Cu₃Y₃Cd₂Mg (Amm2, No. 38) | DFT (r2SCAN) | theoretical band gap: 0.0 eV
(100)-oriented Cd₂MgS₃ surface (Cmc2₁, No. 36), 18.4 Å thin film | rVV10 | theoretical band gap: 1.9 eV
FeBiO4 (I41md), (110) surface, 7.3 Å film | DFT (r2SCAN) | theoretical band gap: 0.0 eV
(010)-oriented AgBaF₆ surface (C2/m, No. 12), 3.8 Å thin film | hybrid DFT (HSE06) | theoretical band gap: 0.0 eV
Al₂FeMn, (110) slab, about 8 Å thick, with cobalt in place of the outermost iron | hybrid DFT (HSE06) | theoretical band gap: 0.0 eV
Fe₄YSi₂ (P4₂/mnm, No. 136) | HISS | theoretical band gap: 0.0 eV
(001)-oriented VCsSe₂ surface (C2/c, No. 15), 10.6 Å thin film | hybrid DFT (HSE06) | theoretical band gap: 1.5 eV
Co₂Fe₂Ge, (0001) slab, approximately 12 Å thick, indexed in the unit cell of the ordered structure | hybrid DFT (HSE06) | theoretical band gap: 0.0 eV
(110)-oriented AuTa₈ surface (I4/mmm, No. 139), 13.6 Å thin film | hybrid DFT (HSE06) | theoretical band gap: 0.0 eV
(100)-oriented ZnCo₂Sc₂ surface (Immm, No. 71), 11.8 Å thin film | MGGAC | theoretical band gap: 0.0 eV
SnNi₅Se₂ (I4/mmm, No. 139) | PBEsol+DMFT | theoretical band gap: 0.0 eV
LiBaSr3Bi3O12 (R-3m) | DFT (r2SCAN) | theoretical band gap: 1.0 eV
NbV3B4 (Cm) | r2SCAN-L | theoretical band gap: 0.0 eV
MgZn2Se3 (P3m1) | HSE06@PBE | theoretical band gap: 2.5 eV
(10-10)-oriented Pt₅Co surface (P-62m, No. 189), 12.3 Å thin film | DFT (r2SCAN) | theoretical band gap: 0.0 eV
ilmenite-type CuVO3 (R-3) | GW (G₀W₀@HSE06) | theoretical band gap: 0.9 eV